Computed values

formula	system	functional	remark	IP (bulk VBM, higher-vacuum-level side) [eV]	bulk-based ionization potential (IP) of the surface with lower E$_{vac}$ [eV]
t-ZrO$_{2}$ (110) slab in vacuum (P42/nmc, 6 cation layers)	indexed on a 3.6 × 3.6 × 5.2 Å cell, with 1 × (O replaced by 2 Cl) on each face per 26 Å² cell	HSE06 on r2SCAN+rVV10 geometries	this method missed its lab check; it may have no barrier to the lower form; only metastable; the k-mesh can miss a band edge	9.76	9.74